Computed values

1. α-cristobalite SiO2(101) surface with 4.9 single silanol groups/nm², reaction Ga-O-H* + ZrCl4 → Ga-O-ZrCl3* + HCl (next cycle's ligand exchange; following O-H* + GaMe3 → O-GaMe2* + CH4 and then O-GaMe2* + H2O → O-GaMe(OH)* + CH4 and then O-GaMe(OH)* + H2O → O-Ga(OH)2* + CH4; the grafted Ga is bonded to one O and one OH of the surface), 1.63 nm² supercell: rev-vdW-DF2//r2SCAN+rVV10 (remark: not checked against measurements; the starting surface has a lower form) adsorption energy E_ads of the reactant (negative = exothermic) -1.50 eV, reaction energy after byproduct desorption, relative to the separated reactants -0.34 eV, overall reaction energy at the most favourable site found (isolated reactants → isolated products) -0.52 eV, E(adsorbed products before desorption) − E(separated reactants) -0.61 eV, energy cost of releasing the product molecule from the surface into the gas phase 0.28 eV
2. Ge(100)-(2×1), with one H on each dimer atom, etch step F2(g) → 2 F (together on a further Ge), with the surface's Ge-Ge parted (the first reaction of F2 near the Ge-Ge dimer bond of (*Ge)2(*GeH)GeF), 1.28 nm² cell: rev-vdW-DF2//r2SCAN+rVV10 (remark: not checked against measurements; a state is metallic, and so sensitive to the k-mesh; a state may be no true minimum; a structure isn't fully relaxed) adsorption energy E_ads before reaction (negative = exothermic) -0.16 eV